First-principles data

a-SiO2 slab with 4.1 surface OH per nm², reaction O-H* + RuCpEt(CO)2 → O-Ru(C5H5)(CO)2* + C2H6 (RuCpEt(CO)2 = dicarbonyl(cyclopentadienyl)(ethyl)ruthenium) at a full inhibitor layer of (dimethylamino)trimethylsilane (bound by SiMe3(NMe2) + H* → SiC3H9* + C2H7N; 2.8 per nm²), less one molecule per cell,, lateral cell area: 1.45 nm²
functional: r²SCAN+rVV10
remark: a spectator ligand has slipped on or left its metal; one patch of a glass that a learned potential made; the slab has a lower form
reacting H-C distance at the transition state: 1.43 Å
reacting Ru-O distance at the transition state: 2.21 Å
reacting O-H distance at the transition state: 1.20 Å
reacting Ru-C distance at the transition state: 2.32 Å